Computed values

Calculations on the (100) facet of WVO₄ (tungsten vanadium oxide) (Cmmm, no. 65) (10.0-Å-thick slab) with DFT (PBE) yield a total magnetic moment per atom of 0.28 μB per atom.

With DFT (PBEsol), we obtain for the (001) facet of NiFe intermetallic (C2/m, no. 12) (17.0-Å-thick slab) a total magnetic moment per atom of 1.65 μB per atom.

Calculations on a (110)-oriented slab of CoNiAl₂ intermetallic (thickness ~8 Å, Fe replacing the outermost Al atoms) with DFT (PBEsol) yield a total magnetic moment per atom of 1.03 μB per atom.

With DFT (PBE), we obtain for a (100)-oriented slab of CoCuAl intermetallic (thickness ~7 Å, Sn replacing the outermost Al atoms) (remark: doubtful) a total magnetic moment per atom of 0.14 μB per atom.

Calculations on the (110) facet of FeCo intermetallic (Pm-3m, no. 221) (9.9-Å-thick slab) with DFT (PBEsol) yield a total magnetic moment per atom of 2.23 μB per atom.

With DFT (PBE), we obtain for the (001) facet of bunsenite (nickelous oxide) (4.2-Å-thick slab) (remark: not the ground state; doubtful) a total magnetic moment per atom of 0.88 μB per atom.

Calculations on the (110) surface of Co2Cu2Al (Imm2) (4.1 Å film) with DFT (PBEsol) yield a total magnetic moment per atom of 0.59 μB per atom.

Calculations on the (110) facet of FeCu intermetallic (P4/mmm, no. 123) (8.7-Å-thick slab) with RPBE yield a total magnetic moment per atom of 1.37 μB per atom.